When the nearest metal to an H on metal at an O vacancy holding one H (charge +1) in amorphous multicomponent oxide with In, Ga and Zn cations in a mole ratio of 3:2:1 is calculated with LAK ΔSCF on r²SCAN geometries (remark: not checked against measurements; a learned potential made the glass; some sites include a lasting rearrangement of the glass), the 1σ of the Ga 2p CLS (N = 13 sites with Ga as that atom) is 0.30 eV and the 1σ of the In 3d CLS (N = 10 sites with In as that atom) is 0.29 eV. We ran r²SCAN ΔSCF on the nearest metal to an H on metal at interstitial H (charge -1) in amorphous multicomponent oxide with In, Ga and Zn cations in a mole ratio of 1:1:2 (remark: not checked against measurements; a learned potential made the glass; some sites include a lasting rearrangement of the glass; most sites probably have a lower form) and found that its 1σ of the Ga 2p CLS (N = 9 sites with Ga as that atom) is 0.16 eV and its 1σ of the Zn 2p CLS (N = 22 sites with Zn as that atom) is 0.28 eV. We ran LAK ΔSCF on r²SCAN geometries on the nearest metal to an H on metal at an O vacancy holding two H (charge +2) in In-Ga-O in the amorphous phase (In:Ga at. ratio 1:2) (remark: not checked against measurements; a learned potential made the glass; some sites aren't minima in HSE06; some sites include a lasting rearrangement of the glass) and found that its 1σ of the Ga 2p CLS (N = 8 sites with Ga as that atom) is 0.22 eV. When the metal atom (of those within 4 Å) whose 1s level changes most at interstitial H (charge +1) in amorphous In-Ga-Zn oxide (In:Ga:Zn = 4:1:1) is calculated with LAK ΔSCF on r²SCAN geometries (remark: not checked against measurements; a learned potential made the glass; some sites aren't minima in HSE06; some sites include a lasting rearrangement of the glass), the 1σ of the Ga 2p CLS (N = 4 sites with Ga as that atom) is 0.53 eV and the 1σ of the In 3d CLS (N = 22 sites with In as that atom) is 0.28 eV.